Computed values

monoclinic Pd3TeSe3 in Cm, #8
functional: r²SCAN
calculated E_gap: 0.00 eV

Y2Pd2Ga in P4/mbm, neutral Pd-on-Ga antisite, 30-atom cell
functional: HSE
electronic DOS in a window of about ±0.4 eV centered on the Fermi energy: 0.454 states/eV per atom

rhombohedral PbCdSTe in R3m, #160
functional: r²SCAN
harmonic mean of the directional hole effective masses: 0.465 m_0

monoclinic Sn2Si5C in Pm, #6
functional: HSE
electronic DOS in a window of about ±0.4 eV centered on the Fermi energy: 0.154 states/eV per atom

Y2Pt4CuGe3 in P-4m2
functional: SG4
electronic DOS in a window of about ±0.4 eV centered on the Fermi energy: 0.552 states/eV per atom

(010)-oriented monoclinic Sr2UCu2S5 surface in C2/m, #12, 7.8 Å film
functional: GGA-PBEsol
surface energy σ: 0.83 J m⁻²

monoclinic HgGa4As4S in Cm, #8, neutral V_As (site 4 of 4), 30-atom cell, from the pure elements
functional: LDA
remark: doubtful: it includes the strain energy of another functional's geometry
formation energy E_f: 3.47 eV

(110)-oriented tetragonal TiVC surface in I-42d, #122, 7.3 Å film
functional: r²SCAN
total magnetic moment per atom: 0.25 μB per atom

monoclinic Sn3Se4S2 in Cm, #8
functional: HSE06+D3(BJ)
calculated E_gap: 1.40 eV

monoclinic ScMoO4F in C2/m, #12
functional: r2SCANh
calculated widest band gap in the vicinity of the Fermi level: 5.093 eV
calculated ε(lowest unoccupied) − ε(highest occupied): 5.093 eV

monoclinic Y6CuSe3S2 in C2/m, #12
functional: GGA-PBEsol
volume per atom: 22.0 A^3/atom

orthorhombic Pb2SBr2 in Cmcm, #63, free-standing 2D crystal, 1 layer
functional: r2SCAN+rVV10
ionization energy: 5.62 eV

orthorhombic MoNi5 in Cmmm, #65, Pd_Ni (site 3 of 3), 1 in 30
functional: r²SCAN
cell parameter a: 3.573 Å
unit-cell edge length b: 10.61 Å
length of lattice vector c: 3.590 Å
doped-site bond distance d_avg, averaged over the 12 nearest neighbours: 2.569 Å
ΔV/V (per-atom volumes): 1.206 %

tetragonal Zr2ScFe2Cu in I4mm, #107
functional: SevenNet-0 (machine-learned potential)
volume per atom: 16.4 A^3/atom

GaAl4NAs4 in Cm, Te substituting for As (site 1 of 4), 1 in 20
functional: r2SCAN+SOC
remark: doubtful: it includes the strain energy of another functional's geometry
energy of substitution: 1.05 eV

tetragonal Y2Co2Zn in P4/mbm, #127, Li_Zn, 1 in 6
functional: GGA-PBEsol
electronic DOS in a window of about ±0.4 eV centered on the Fermi energy: 0.928 states/eV per atom
spin polarization ratio near the Fermi energy: -5.99 %
total spin magnetic moment of the cell: 1.351 Bohr magnetons
largest single-site spin moment (m_max): 0.309 Bohr magnetons